Q: What does r2SCAN+rVV10 give for 0.8 O per nm² adsorbed on Ge(100)-(2×1) with both atoms of every dimer singly capped by Cl (simulation cell with a 1.28 nm² cross-section parallel to the surface) (remark: a rebuilt layer, which a real surface needn't reach)?
A: The N_broken (back bonds, per cell) is 1.